Compound & Case & Method & Remark & ε(+2/+1) − E$_{VBM}$ at ΔV/V = +1.5% (hydrostatic) [eV] & Thermodynamic transition level ε(+2/+1) relative to the valence band maximum under +2% biaxial strain in the (001) plane [eV] & ε(+2/+1) − E$_{VBM}$ for the lowest-energy orientation under [100] uniaxial stress at -1% strain [eV] & ε(+2/+1) − E$_{VBM}$ for the lowest-energy orientation under [100] uniaxial stress at +1% strain [eV] \\
\hline
4H-SiC & C$_\text{Si}$–C$_\text{Si}$, in its lowest form at each charge & HSE06 & not checked against measurements & 0.185 & 0.172 & 0.097 & 0.157 \\